Simulation summary

BLYP gives Mg5SSe4 in I4/mmm (+1.5% biaxial strain in the (001) plane) an E_strain of 3.349 meV atom⁻¹ and a half-trace of the in-plane stress tensor (compression negative) of 1.578 GPa.

revTPSS predicts that RbBrF2 in P63/mmc (-2% biaxial strain in the (0001) plane) has an E_strain of 2.782 meV atom⁻¹ and a half-trace of the in-plane stress tensor (compression negative) of -0.357 GPa.

optB88-vdW predicts that HgP2 in Pna21, orthorhombic (uniaxial [001] strain of +1.5%, laterally clamped) has an E_strain of 1.472 meV atom⁻¹ and an axial stress under uniaxial loading (tensile positive) of 1.339 GPa.

EAM (force field) predicts that Cu ((110) in-plane biaxial strain of +1%) has an E_strain of 1.711 meV atom⁻¹ and a half-trace of the in-plane stress tensor (compression negative) of 2.304 GPa.

DFT (PBEsol) gives Ag2HgBr2I2 in P1, triclinic ((010) in-plane biaxial strain of +0.75%) an E_strain of 0.190 meV atom⁻¹ and a half-trace of the in-plane stress tensor (compression negative) of 0.120 GPa.

PET-OMat-S (machine-learned potential) predicts that VP4 in C2/c, monoclinic ((100) in-plane biaxial strain of -0.8%) has an E_strain of 1.160 meV atom⁻¹ and a half-trace of the in-plane stress tensor (compression negative) of -1.380 GPa.

r2SCAN meta-GGA predicts that γ-H2CdO2 ((001) in-plane biaxial strain of +1%) has an E_strain of 0.383 meV atom⁻¹ and a half-trace of the in-plane stress tensor (compression negative) of 0.605 GPa.

rev-vdW-DF2 gives AgAlS2 in R-3m (-1% biaxial strain in the (0001) plane) an E_strain of 1.860 meV atom⁻¹ and a half-trace of the in-plane stress tensor (compression negative) of -1.445 GPa.

PET-OMAD-S+D3(BJ) (machine-learned potential) gives rhombohedral WS2 ([1-100] axis strained uniaxially by +2.4%) an E_strain of 6.671 meV atom⁻¹ and an axial stress under uniaxial loading (tensile positive) of 5.535 GPa.

SevenNet-0 (machine-learned potential) predicts that ordered Mg0.5Hg0.5O in R-3m, rhombohedral ([0001] axis strained uniaxially by +1.2%) has an E_strain of 2.307 meV atom⁻¹ and an axial stress under uniaxial loading (tensile positive) of 4.481 GPa.

SevenNet-l3i5 (machine-learned potential) predicts that Sc5Co4Ni in P4/mmm, tetragonal ([100] axis strained uniaxially by +1.6%) has an E_strain of 1.305 meV atom⁻¹ and an axial stress under uniaxial loading (tensile positive) of 1.690 GPa.

rigid-ion Morse (force field) predicts that rutile-type ZrO2 in P42/mnm (+2% biaxial strain in the (001) plane) has an E_strain of 13.78 meV atom⁻¹ and a half-trace of the in-plane stress tensor (compression negative) of 8.451 GPa.

WC gives Hf3Fe2Ni in P4/mmm, tetragonal ([100] axis strained uniaxially by +3%) (remark: doubtful) an E_strain of 9.042 meV atom⁻¹.

r2SCAN meta-GGA gives B2Al4P5As in P3m1, trigonal ((0001) in-plane biaxial strain of +0.75%) an E_strain of 1.254 meV atom⁻¹ and a half-trace of the in-plane stress tensor (compression negative) of 1.468 GPa.

r2SCAN meta-GGA gives ordered AlAs0.5Sb0.5 in P-4m2, tetragonal ((001) in-plane biaxial strain of -1.2%) an E_strain of 2.463 meV atom⁻¹ and a half-trace of the in-plane stress tensor (compression negative) of -1.277 GPa.

r2SCAN+D3(BJ)-ATM predicts that ordered RuAl0.75In2.25 in P1, triclinic ((001) in-plane biaxial strain of +1.2%) has an E_strain of 3.179 meV atom⁻¹ and a half-trace of the in-plane stress tensor (compression negative) of 1.992 GPa.

DFT (PBEsol) gives ordered Ga0.25Al0.75N in C2/m, monoclinic ((001) in-plane biaxial strain of -2%) an E_strain of 12.63 meV atom⁻¹ and a half-trace of the in-plane stress tensor (compression negative) of -12.13 GPa.

DFT (PBEsol) gives ordered LiCl0.5I0.5 in I-42d, tetragonal ((001) in-plane biaxial strain of -3%) an E_strain of 2.731 meV atom⁻¹ and a half-trace of the in-plane stress tensor (compression negative) of -0.605 GPa.

DFT-LDA predicts that Ga2S2Se in Cc (-2% biaxial strain in the (001) plane) has an E_strain of 5.316 meV atom⁻¹ and a half-trace of the in-plane stress tensor (compression negative) of -1.975 GPa.

r2SCAN+D3(BJ) predicts that gamma-InSe in R3m, rhombohedral ((0001) in-plane biaxial strain of -3%) has an E_strain of 15.44 meV atom⁻¹ and a half-trace of the in-plane stress tensor (compression negative) of -2.892 GPa.

HSE06+D3 predicts that AgAuN4Te2 in P-1 (+1.5% uniaxial strain along [010], other dimensions held) has an E_strain of 0.085 meV atom⁻¹ and an axial stress under uniaxial loading (tensile positive) of 0.201 GPa.

DFT-LDA gives AgAlSiS4 in I-4 (-0.5% biaxial strain in the (001) plane) an E_strain of 0.132 meV atom⁻¹ and a half-trace of the in-plane stress tensor (compression negative) of -0.203 GPa.

r2SCAN+D3(BJ)-ATM gives Li2O in P42/mnm, tetragonal ((110) in-plane biaxial strain of -2.4%) an E_strain of 7.643 meV atom⁻¹ and a half-trace of the in-plane stress tensor (compression negative) of -5.857 GPa.

r2SCAN meta-GGA predicts that ordered GaAs0.5Sb0.5 in Cm, monoclinic ([100] axis strained uniaxially by +1.5%) has an E_strain of 2.054 meV atom⁻¹ and an axial stress under uniaxial loading (tensile positive) of 1.701 GPa.

PET-OMat-S (machine-learned potential) gives AgCuIn2Te4 in I-42m, tetragonal ((001) in-plane biaxial strain of -1%) an E_strain of 0.905 meV atom⁻¹ and a half-trace of the in-plane stress tensor (compression negative) of -0.442 GPa.

PET-MAD-S 1.6 (machine-learned potential) predicts that BaYSe2F in P4/mmm, tetragonal ((001) in-plane biaxial strain of -1%) has an E_strain of 2.617 meV atom⁻¹ and a half-trace of the in-plane stress tensor (compression negative) of -1.560 GPa.

PET-OMAD-S (machine-learned potential) predicts that RbSrCO3F in P-6m2, hexagonal ((10-10) in-plane biaxial strain of +1%) has an E_strain of 0.898 meV atom⁻¹ and a half-trace of the in-plane stress tensor (compression negative) of 0.883 GPa.

r2SCAN meta-GGA gives SrCO3 in R3m, rhombohedral ((11-20) in-plane biaxial strain of -0.75%) an E_strain of 0.763 meV atom⁻¹ and a half-trace of the in-plane stress tensor (compression negative) of -0.910 GPa.

PET-OMat-S (machine-learned potential) gives RbSc2Cl7 in Cmmm, orthorhombic ((001) in-plane biaxial strain of -1.5%) an E_strain of 3.471 meV atom⁻¹ and a half-trace of the in-plane stress tensor (compression negative) of -1.427 GPa.

DFT (PBEsol) gives Ca3GaO in Pm-3m, cubic ((001) in-plane biaxial strain of +1.6%) (remark: doubtful: the k-mesh, or the interpolation on it, may be too coarse) an E_strain of 3.098 meV atom⁻¹ and a half-trace of the in-plane stress tensor (compression negative) of 1.313 GPa.

r2SCAN meta-GGA predicts that GaAl5PAs5 in P3m1, trigonal ((0001) in-plane biaxial strain of -1.2%) has an E_strain of 3.745 meV atom⁻¹ and a half-trace of the in-plane stress tensor (compression negative) of -2.266 GPa.

PET-OMat-S (machine-learned potential) gives B3P2Sb in Imm2, orthorhombic ([100] axis strained uniaxially by +2.4%) an E_strain of 6.323 meV atom⁻¹ and an axial stress under uniaxial loading (tensile positive) of 6.091 GPa.